Simulation summary

| formula | symmetry | functional | remark | spin polarisation of a current along its best direction [%] | largest altermagnetic splitting [eV] | mean altermagnetic splitting [eV] |
|---|---|---|---|---|---|---|
| vanadium(III) oxyhydroxide (VO(OH)) | No. 33 | r²SCAN | not an altermagnet | 0.00 | 0.00 | 0.000 |
| copper(II) oxide (CuO) | No. 84 | r2SCAN+U | not an altermagnet | 0.00 | 0.00 | 0.000 |
| V2NF3 | No. 123 | r2SCAN+U | not an altermagnet | 0.00 | 0.00 | 0.000 |
| Mn2SiO4 | R-3 | r²SCAN | not an altermagnet | 0.00 | 0.00 | 0.000 |